| Formula | Symmetry | Theory | Calculated electronic band gap [eV] |
|---|---|---|---|
| Cu2AlBSe4 | I-4, #82 | HSE06 | 2.64 |
| Y4RuCu | C2/c | r²SCAN | 0.00 |
| RbMnCl3·2H2O | P-1 | HSE06 | 5.31 |
| (NH4)2CrCl6 | Fm-3m, #225 | HSE06 | 1.24 |
| NaMgAlH6 | P42nm, #102 | HSE06 | 3.88 |
| TlAc(PO4)2 | R-3 | HSE06 | 4.54 |
| Rb2LaNpS4 | P2/m, #10 | HSE06 | 1.71 |
| NaLiMoCl6 | P-31c | HSE06 | 1.31 |
| Sr2Zn7F18 | P-1 | HSE06 | 6.67 |
| TiTaWIr | F-43m | r²SCAN | 0.00 |
| NaCeNiS3 | Cmcm, #63 | HSE06 | 0.00 |
| Ta2NiTe6 | C2/m, #12 | r2SCAN+rVV10 | 0.00 |
| CuFeO(PO4) | Pnma, #62 | HSE06 | 3.43 |
| CaSc2Se4 | Fd-3m | HSE06 | 2.61 |
| TlC6OF5 | P-1, #2 | GW (G0W0@r2SCAN) | 4.98 |
| CaTi3O7 | Pnma | HSE06 | 4.64 |